DFT results

We ran rev-vdW-DF2 on rhodium replacing one silicon atom 4.6 Å beneath the C54-phase TiSi$_2$(131) surface terminated by silicon and titanium (a < b < c setting) and found that its Rh height above the topmost atoms of the clean surface is -4.54 Å, its off-site relaxation distance of rhodium is 0.10 Å, its minimum Rh–Si interatomic distance is 2.51 Å, its minimum Rh–Ti interatomic distance is 2.55 Å, its Rh Bader charge is -0.99 e and its max. host atom displacement is 0.11 Å.
We ran rev-vdW-DF2 on Rh substituting for one Si atom at a depth of 1.6 Å in Ni/Si-terminated NiSi(010) (c > a > b cell setting) (remark: a host atom moved far off its site) and found that its Rh height above the topmost atoms of the clean surface is -1.30 Å, its off-site relaxation distance of rhodium is 0.72 Å, its minimum Rh–Si interatomic distance is 2.27 Å, its minimum Rh–Ni interatomic distance is 2.46 Å, its Rh Bader charge is -0.71 e and its max. host atom displacement is 1.47 Å.